Computed values

orthorhombic MoSr2O4 in No. 64 by r2SCAN+U -> density 5.49 g/cm3, energy relative to competing phases -6 meV/atom
monoclinic PdGeS3 in No. 12 by r2SCAN+rVV10 -> density 4.27 g/cm3, energy relative to competing phases -2 meV/atom, cohesive energy of the solid 3.96 eV per atom [lab value: PdGeS3 (monoclinic): density 4.298 g/cm³ (X-ray density)]
monoclinic B15AsSe16 in No. 8 by r2SCAN+D4 -> density 4.60 g/cm3, energy relative to competing phases 103 meV/atom
AgIn2AsSe2 in Cc by r²SCAN -> density 5.58 g/cm3, energy relative to competing phases 17 meV/atom, cohesive energy of the solid 3.07 eV per atom
tetragonal BeAg2SiTe4 in No. 82 by r²SCAN -> density 5.64 g/cm3, energy relative to competing phases -1 meV/atom, cohesive energy of the solid 3.11 eV per atom
tetragonal PbPd6Hf in No. 123 by r²SCAN -> density 13.01 g/cm3, energy relative to competing phases -3 meV/atom, cohesive energy of the solid 4.83 eV per atom, density of states at the Fermi level 0.17 per eV per atom
tetragonal GaZnNi in No. 131 by r²SCAN -> density 7.28 g/cm3, energy relative to competing phases 42 meV/atom, cohesive energy of the solid 3.28 eV per atom, density of states at the Fermi level 0.37 per eV per atom
tetragonal Al2CuLiO4 in No. 82 by r²SCAN -> density 3.73 g/cm3, energy relative to competing phases 116 meV/atom, cohesive energy of the solid 5.51 eV per atom
triclinic Ta7Nb8C16Bi in No. 2 by r²SCAN -> density 10.87 g/cm3, energy relative to competing phases 214 meV/atom, cohesive energy of the solid 7.65 eV per atom, density of states at the Fermi level 0.30 per eV per atom
monoclinic TiCdCu2SeS3 in No. 8 by r²SCAN -> density 4.61 g/cm3, energy relative to competing phases 65 meV/atom, cohesive energy of the solid 3.94 eV per atom
orthorhombic PbGe7O16 in No. 71 by r²SCAN -> density 6.81 g/cm3, energy relative to competing phases 61 meV/atom, cohesive energy of the solid 4.80 eV per atom
Ba2VO4 in I4/mmm by r2SCAN+U -> density 6.09 g/cm3, energy relative to competing phases 21 meV/atom
hexagonal La5Sb3 in No. 193 by r2SCAN+rVV10 -> density 6.73 g/cm3, energy relative to competing phases 12 meV/atom, cohesive energy of the solid 4.88 eV per atom, density of states at the Fermi level 0.81 per eV per atom
triclinic ordered Hf0.5Zr0.5O2 in No. 2 by r²SCAN -> density 7.93 g/cm3, energy relative to competing phases 1 meV/atom, cohesive energy of the solid 7.68 eV per atom
monoclinic Au5Ag in No. 12 by r²SCAN -> density 17.29 g/cm3, energy relative to competing phases 0 meV/atom, cohesive energy of the solid 3.34 eV per atom, density of states at the Fermi level 0.26 per eV per atom
rhombohedral TaYSi2 in No. 166 by r²SCAN -> density 6.72 g/cm3, cohesive energy of the solid 5.78 eV per atom, density of states at the Fermi level 0.329 per eV per atom
tetragonal BiNi2Gd5 in No. 140 by r²SCAN -> density 8.89 g/cm3, energy relative to competing phases 29 meV/atom, cohesive energy of the solid 4.41 eV per atom, density of states at the Fermi level 0.93 per eV per atom
orthorhombic Ni3Sc2Ge5 in No. 36 by r²SCAN -> density 6.92 g/cm3, energy relative to competing phases 55 meV/atom, cohesive energy of the solid 4.65 eV per atom, density of states at the Fermi level 0.33 per eV per atom
orthorhombic SnTl2Te3 in No. 62 by r2SCAN+rVV10 -> density 7.44 g/cm3, energy relative to competing phases -18 meV/atom, cohesive energy of the solid 2.93 eV per atom [lab value: density 7.53 g/cm³ (orthorhombic, directly measured)]
Y27SbN26 in Fm-3m by r2SCANh -> density 5.86 g/cm3, energy relative to competing phases 102 meV/atom
eta-Fe3Nb3N by r²SCAN -> density 8.16 g/cm3, energy relative to competing phases -16 meV/atom, cohesive energy of the solid 5.92 eV per atom, density of states at the Fermi level 0.43 per eV per atom
monoclinic MnSr8Ba7O16 in No. 12 by r2SCAN0 -> density 5.55 g/cm3, energy relative to competing phases 72 meV/atom
monoclinic CaBa15O4F24 in No. 8 by r²SCAN -> density 4.70 g/cm3, energy relative to competing phases 48 meV/atom, cohesive energy of the solid 5.38 eV per atom
Ba4Bi2O in I4/mmm by r²SCAN -> density 6.21 g/cm3, energy relative to competing phases 6 meV/atom, cohesive energy of the solid 3.92 eV per atom